Calculated properties

YAgSTe in Pmm2, no. 25 by PET-OMat-S+D3(BJ) (machine-learned potential) → formation energy -1.12 eV per atom
LiHgC12 in P6/mmm, on the lattice of LiZnC12 by GFN1-xTB (tight binding) → density of states within about 0.4 eV of the Fermi level 0.104 states/eV per atom
Ge5Sn3 in P3m1, no. 156, (11-20) in-plane biaxial strain of -1% by GGA-PBE → lattice constant a 4.280 Å, lattice constant c 14.02 Å, density 5.328 g/cm³, mean distance to the nearest neighbour 2.567 Å, shortest distance from Ge to its first shell of neighbours 2.473 Å, longest distance from Ge to its first shell of neighbours 2.677 Å
trihafnium tetranitride in I-43d, no. 220, (001) in-plane biaxial strain of +1.6% by GGA-PBEsol → density 9.260 g/cm³, mean distance to the nearest neighbour 2.038 Å, shortest distance from N to its first shell of neighbours 2.037 Å, longest distance from N to its first shell of neighbours 2.054 Å, strain normal to the (001) plane -2.835 % [measured: unstrained Hf3N4 (cubic (c-Hf3N4), I-43d): density = 13.06 g/cm³]
ScInN2 in R-3m, no. 166 by GGA-PBE → formation energy -0.97 eV per atom
PbBi in P-6m2, no. 187 by GGA-PBEsol → density of states within about 0.2 eV of the Fermi level 0.548 states/eV per atom, mean Fermi velocity 11.51 10⁵ m/s, energy relative to the Cmmm structure -2.27 meV/atom
Nb3Ta3Al2 in Pmm2 by PET-MAD-S 1.6 (machine-learned potential) (remark: without LO-TO splitting) → highest zone-center phonon frequency 293 cm⁻¹
In2GaScN4 in Pm, no. 6 by DFT-LDA (remark: doubtful: it includes the strain energy of another functional's geometry) → formation energy -0.75 eV per atom
MnFeCoSi in I-4 by GGA-PBE → formation energy -0.21 eV per atom
Mg2Hg2SeTe3 in Cm, no. 8 by DFT-LDA (remark: doubtful: it includes the strain energy of another functional's geometry) → formation energy -0.50 eV per atom
Cu2CoMnO4 in I-4m2, no. 119 by GGA-PBE → density of states within about 0.2 eV of the Fermi level 0.399 states/eV per atom, spin polarisation near the Fermi level 44.54 %, largest spin moment on one atom 3.452 μB
HfSnS3Se in P3m1, no. 156, uniaxial strain ∥ [1-100]: -1.2% by optB88-vdW (remark: doubtful) → mean electron effective mass 0.44 electron masses